DFT results

formula, space group, system, functional, remark, result
hexagonal wurtzite Al0.67Sc0.33N with a cation-site Hf fraction of 2.08% and an anion-site C fraction of 2.08%, -, "zero stress, single Al31Sc16HfCN47 SQS, homogeneous polarization switching via the nonpolar h-BN-like phase", LDA, the same calculation in r2SCAN+rVV10 missed its lab check; real films switch at far lower fields, "theoretical intrinsic coercivity from the steepest slope of the polarization-reversal path, forward 7.9 MV/cm; intrinsic coercive field from the maximum slope of the switching path, backward 6.9 MV/cm"
cubic gallium monophosphide, -, "complex formed by substitutional Mg on the Ga site and substitutional O on the P site, charge -1, spin 1/2, about Cs symmetry, nucleus: Mg with 1 O at 2.00 Å and 3 P at 2.53 to 2.54 Å, part of the defect, 3.41 Å from the atom with the most spin", HSE06, the isotropic part lacks core polarization, magnesium-25 hyperfine interaction along the principal axis of weakest coupling -1.83 MHz; principal value of A(²⁵Mg) with the second-largest magnitude -1.90 MHz; magnesium-25 hyperfine interaction along the principal axis of strongest coupling -3.12 MHz
the reaction Ru(cymene)(chd)* → Ru(cyclo[C(CH(CH3)2)CHCHC(CH2)CHCH])(chd)* + H* on Ru(0001) precovered with 5.7 CO per nm², -, "1.59 nm² cell, chd: 1,3-cyclohexadiene, cymene: p-cymene", optB88-vdW//rev-vdW-DF2, the same calculation in rev-vdW-DF2 missed its lab check on clean surfaces' barriers, "E_TS − E_IS, with the adsorbed reactant as initial state 0.66 eV; change in apparent activation energy relative to the clean surface, both measured from the gas phase -0.06 eV"
product complex of the gas-phase protolysis MnCp2 + HCl → MnCpCl + CpH, -, sextet, ωB97X-D3(BJ), -, Hirshfeld charge of the first reactant fragment 0.27 e; spin density summed over the first reactant's atoms 4.87
amorphous InGaO_x (In/Ga = 1/2), -, "In atom (with a share of the trapped electrons; neighbours O at 2.09, 2.18, 2.19 and 2.33 Å; nearest metal Ga at 2.96 Å; 1.95 Å from the defect) at an O vacancy (charge 0; the missing O was bonded to 3 In and 1 Ga; nearest metals Ga at 1.8 Å, In at 2.0 Å, In at 2.0 Å, In at 2.8 Å and In at 3.6 Å)", r2SCAN, not checked against measurements; a learned potential made the glass; with the core hole its sign may differ, "initial-state In 1s core-level binding energy shift relative to the In average in the defect-free film 0.26 eV; ΔE_B(In 1s, initial state) with respect to the same site in the defect-free cell 0.20 eV"
monoclinic zirconium oxide, -, "complex formed by substitutional Ca on the Zr site and substitutional Ta on the Zr site, charge 0, spin 1/2, about C1 symmetry, nucleus: Ta with 7 O at 1.85 to 2.27 Å, part of the defect, 4.4 Å from the atom with the most spin", DD-PBE0 on HSE06 geometries, transition-metal guests' couplings missed their lab check; this charge is never the stable one; the PAW potential made test molecules' isotropic parts too large; the isotropic part lacks core polarization, isotropic hyperfine coupling constant of ¹⁸¹Ta -0.03 MHz
the gas-phase reaction Hf(N(CH3)2)3Cp + Si(NH2)4 → Hf(N(CH3)2)3(NH2) + Si(NH2)3(cyclo[CHCHCHCHCH]), -, second reactant: a molecular model of an amino group; surface modeled: silicon nitride, ωB97M-V//ωB97X-D3(BJ), "not checked against measurements; the saddle lies below the separated products; another of the model's groups binds in the highest saddle, which may lie too low", enthalpic barrier at 298 K from infinitely separated reactants along the singlet reaction path 78.2 kJ/mol
amorphous In-Zn oxide (In:Zn = 1:2), -, "Zn atom (bonded to 4 O at 1.87 to 2.09 Å), defect-free, quenched sample 5", LAK on r2SCAN geometries, such values missed their lab check; a learned potential made the glass, QCC C_Q for Zn-67 -23.4 MHz
amorphous In-Ga-Zn-O (In:Ga:Zn = 1:3:6), -, "Ga atom (neighbours O at 1.81, 1.83, 1.86 and 1.94 Å; nearest metal Zn at 3.17 Å; 5.26 Å from the defect) at an O vacancy holding one H (charge 0; as H on metal; the missing O was bonded to 1 Ga and 3 Zn; nearest metals Zn at 1.8 Å, Zn at 2.0 Å, Ga at 2.2 Å, Zn at 2.5 Å and Zn at 3.2 Å)", r2SCAN, not checked against measurements; a learned potential made the glass; this method's Ga and In couplings were 30 to 70% too small in two measured radicals; the isotropic part lacks core polarization; this form is never the stable one in HSE06, "a_iso for ⁶⁹Ga 157 MHz; principal hyperfine parameter A_ii(⁶⁹Ga), smallest by absolute value 150 MHz; principal ⁶⁹Ga hyperfine coupling constant of intermediate magnitude 150 MHz; ⁶⁹Ga hyperfine principal value (largest in magnitude) 172 MHz"
gas-phase oxidative addition Rh(hfac)(CO) + HCl → RhH(hfac)Cl(CO), -, hfac: hexafluoroacetylacetonate, r2SCAN-D4//ωB97X-D3(BJ), the same calculation in ωB97M-V missed its lab check on activation energies, enthalpy change at 298 K from the separated reactants to the singlet activated complex of step 2 of 2 -103.2 kJ/mol
Al(MeC(NMe)2)Cl2 adsorbed on Al-terminated RuAl(100), -, "Me-amd: N,N'-dimethylacetamidinate", detailed balance with unit sticking on optB88-vdW//rev-vdW-DF2, the same calculation in rev-vdW-DF2 missed its lab check on binding energies, common logarithm of the desorption rate coefficient k_des in s⁻¹ at 300 °C -0.9; common logarithm of the desorption rate coefficient k_des in s⁻¹ at 400 °C 2.1
α-cristobalite SiO2(101) with 4.9 single silanols per nm², -, "adsorbed product of the step O-SnCl* + Sb(SiMe3)3 → O-Sn(Sb(SiMe3)2)* + SiMe3Cl (earlier: SnCl2 binds at O-H and loses Cl as HCl), coverage 0.61 per nm²", r2SCAN on r2SCAN+rVV10 geometries, the product may have lower forms, adsorbate-induced vacuum level shift relative to the adsorbate-free surface -0.36 eV
N at the Σ13 (510)[001] symmetric tilt grain boundary in bcc W, -, one solute atom per 0.77 nm², r2SCAN, this method missed its lab check, "minimum segregation energy over all sites, relative to an interstitial site in bulk W (negative if bound) -2.71 eV"
4H-carborundum, -, "complex formed by substitutional Mg on the Si site and substitutional S on the C site, 4H polytype, charge +1, C3v symmetry, local vibrational mode: the 2nd highest of 2, mostly of atoms other than the defect's Mg, in a phonon gap", r2SCAN, -, squared amplitude of the normalized mass-weighted eigenvector on a C atom 2.07 Å from the defect Mg 0.43; squared amplitude of the normalized mass-weighted eigenvector on a C atom 2.57 Å from the defect Mg 0.17; squared amplitude of the normalized mass-weighted eigenvector on a C atom 2.04 Å from the defect Mg 0.07; squared amplitude of the normalized mass-weighted eigenvector on a C atom 2.02 Å from the defect Mg 0.04
"•N≡Ga2Al dangling bond with an added F, near the interface of Si3N4 on polar-face Al0.25Ga0.75N", -, "1.0 Å inside Al0.25Ga0.75N from interface 2, Si3N4/Al0.25Ga0.75N on the (000-1) N face", HSE06, one site in one model; the passivant doesn't stay bonded at the defect; the defect moves or rebonds away from this site; its depth differs with its charge; this method missed its lab check, "A_iso(14N) of the atom with the highest spin population, q = -1 28.0 MHz"
the gas-phase protolysis Al(CH3)(NH2)Cl + NH3 → Al(NH2)2Cl + CH4, -, -, PBE0-D3(BJ)//ωB97X-D3(BJ), the same calculation in ωB97M-V missed its lab check on activation energies, enthalpic barrier at 298 K from infinitely separated reactants along the singlet reaction path 21.4 kJ/mol
CHCNH2 on Al/Cu-terminated η2-CuAl(001) (axis setting b < c < a), -, -, RPBE//rev-vdW-DF2, the same calculation in rev-vdW-DF2 missed its lab check on binding energies, "harmonic-oscillator adsorption free energy at 10 Pa, 200 °C -0.57 eV; harmonic-oscillator adsorption free energy at 10 Pa, 300 °C -0.28 eV; harmonic-oscillator adsorption free energy at 10 Pa, 400 °C -0.01 eV"
O substituting for N at the Σ3 (112)[1-10] symmetric tilt grain boundary in rock-salt TiN, -, one solute atom per 0.88 nm², PBEsol, not checked against measurements, "ΔW_sep per solute atom (Rice-Wang), solute at the most stable site of either fracture surface, negative for embrittlement -0.94 eV"
180° domain wall on the (31-40) plane in wurtzite CuBr, -, "an IDB* broken by a kink at every 3.5 cells, which steps forward by shifting these kinks along, with both directions across the polar axis strained by -3%", PBEsol, not checked against measurements; the cell's two walls may interact; the functionals may have ended in unlike forms of the wall; a lower form on the path isn't counted, wall energy -64.6 mJ/m²
TaN, P-6m2, Cd on Ta's site, PBEsol on r2SCAN geometries, not checked against measurements; a structure wasn't relaxed in its final electronic state, "Cd impurity formation energy, referenced to bulk Cd and bulk Ta 5.37 eV"
CaMgSi2O6 in non-crystalline form, -, "reaction Mg-O + HF → Mg-F + H-O of one molecule with one Mg-O bond, representative Mg–O bond of 1.97 Å, attacked Mg 4-coordinated by O, leaving O bonded to 1 Si and 2 Mg at 112° and 125° to the bond, product state", r2SCAN+rVV10, a learned potential made the glass; other bonds change too; the molecule falls apart with no barrier; the attacked bond doesn't fully break, leaving-group distance d(Mg–O_lg) at the attacked Mg 2.23 angstrom; distance between the attacked Mg and the F of the molecule 2.09 angstrom; separation between the incoming molecule's F and the transferred H 1.37 angstrom; O···H distance (leaving atom to transferred atom) 1.03 angstrom
cubic yttrium(III) oxide, -, "complex formed by substitutional F on the O site and a vacant Y site, charge -1, spin 1/2, on the Y site with 6 O at a mean 2.28 Å, about C1 symmetry, nucleus: F with 3 Y at 2.26 to 2.41 Å, part of the defect, 5.05 Å from the atom with the most spin", r2SCAN on HSE06 geometries, this charge is never the stable one; in a test radical the isotropic part was over 25% off the all-electron value, a_iso(¹⁹F) 0.13 MHz; axial component b of the fluorine-19 hyperfine interaction (A∥ = a_iso + 2b) 0.50 MHz
α-aluminium oxide, -, "interstitial Ta atom, spin magnetic moments of 1 and 2 μB in charge states +2 and +1, respectively", HSE06, one charge is never the lowest (negative U), (2+/+) CTL above the VBM 5.22 eV; (2+/+) CTL below the CBM 2.90 eV
hexagonal germanium oxide, -, "complex formed by substitutional F on the O site and substitutional Si on the Ge site, charge +1, atom: Si with 1 F at 1.59 Å and 3 O at 1.62 Å, part of the defect", PBEsol ΔSCF on r2SCAN geometries, such values missed their lab check; the frozen core may make Si's shifts 10 to 20% too large, Si 2p BE shift referenced to the silicon-on-germanium defect with charge 0 0.75 eV